[MACE-MPA-0 (machine-learned potential)] tetragonal Ni2RhZn3 (101) in P4/mmm, 11.0 Å film: specific surface energy = 1.82 J m⁻²